Simulation summary

Calculations on Sc<sub>2</sub>InGaB<sub>2</sub>N<sub>6</sub> (C2) with PET-MAD-S 1.6+D3(BJ) (machine-learned potential) yield an energy of formation of -0.86 eV per atom.

With rev-vdW-DF2, we obtain for GeSi<sub>3</sub>C<sub>3</sub>Sn (P3m1) (at 1 GPa) a theoretical band gap of 0.00 eV.

Calculations on Ti<sub>5</sub>CN<sub>4</sub> (C2/m) (-3% biaxial strain in the (001) plane) with GFN1-xTB (tight binding) yield a volume of 9.0 Å³ per atom.

Calculations on pyrite-type ruthenia with MACE-MPA-0 (machine-learned potential) yield an energy of formation of -1.06 eV per atom. In experiments on RuO2 (P42/mnm), the formation enthalpy is -305 kJ/mol.

With DFT (PBEsol), we obtain for CeAuSn (P6<sub>3</sub>mc) (remark: doubtful) a density of states within about 0.2 eV of the Fermi level of 2.054 states/eV per atom.

With DFT (PBEsol), we obtain for ZrTaTi<sub>2</sub>Si<sub>4</sub> (Cmmm) (-0.5% uniaxial strain along [100]) a volume of 15.4 Å³ per atom.

With DFT (PBE), we obtain for Sr<sub>3</sub>Co<sub>4</sub>Sb<sub>4</sub> (Fmm2) a largest spin moment on one atom of 0.860 μB.

Calculations on ordered In<sub>0.25</sub>Ga<sub>0.75</sub>P (R3m) (+2.4% biaxial strain in the (11-20) plane, other dimensions held) with DFT (PBEsol) yield a mean distance to the nearest neighbour of 2.413 Å, a shortest distance from P to its first shell of neighbours of 2.388 Å and a longest distance from P to its first shell of neighbours of 2.591 Å.

Calculations on Zn<sub>2</sub>GaIn<sub>3</sub>O<sub>8</sub> (R-3m) (+2.4% biaxial strain in the (0001) plane, other dimensions held) with r2SCAN meta-GGA yield an energy relative to the unstrained cell of 15.14 meV/atom and a mean in-plane stress, positive in tension of 8.021 GPa.

With DFT (PBEsol), we obtain for NaPb (Pm-3m) an energy of formation of -0.12 eV per atom. In experiments on NaPb (I41/acd), the formation enthalpy is -45.9 kJ/mol (298 K).

Calculations on IrAgCuAl<sub>9</sub> (P4mm) (+1.5% biaxial strain in the (001) plane) with DFT (PBE) yield a theoretical band gap of 0.00 eV.

With DFT (PBEsol), we obtain for ZrTaC (R3m) (on the lattice of TiTaC) a density of states within about 0.2 eV of the Fermi level of 0.585 states/eV per atom and a mean Fermi velocity of 4.330 10⁵ m/s.